Computed values

Compound, Space group, Theory, Result
ordered Mg0.25Cd0.75Te, "P-43m, cubic", "the study of doping limits (r²SCAN+rVV10, against HSE06's band edges)", "lowest Fermi level attainable by p-type doping, referenced to the VBM 0.24 eV; CBM energy minus n-type Fermi-level pinning energy 0.57 eV; lower of the n-type and p-type doping limits 0.24 eV"
Cu3TeI, P213, r²SCAN+rVV10, E_form 0.04 eV/atom